Simulation summary

compound & symmetry & case & experiment & theory & calculated VBM–CBM gap [eV] \\
\hline
rorisite (CaClF) & - & +3.6% biaxial strain in the (100) plane & - & GW (G0W0 from PBE) & 8.33 \\
monoclinic F5Mo2 & C2/c & - & - & LDA & 0.00 \\
w-BN & - & -2% biaxial strain in the (10-10) plane & unstrained BN (hexagonal, P63/mmc): band gap = 6.4 eV (approximate) & GW (G0W0 from PBE) & 6.77 \\
cubic AlB3Sb4 & P-43m & +6.75% shear strain between [001] and [110] & - & revTPSS & 0.00 \\